DFT results

YNb2Ru3 (P4/mmm, No. 123), neutral interstitial Nb, 24-atom cell; LDA; density of states N(E) averaged over approximately E_F ± 0.4 eV: 0.832 states/eV per atom
ZrTiCu(100) surface (P4/nmm, No. 129), 7.6 Å film; r²SCAN; nearest-neighbor distance averaged over all atoms: 2.678 Å; geometric slab thickness excluding atomic radii: 6.055 Å; shortest nearest-neighbor distance: 2.554 Å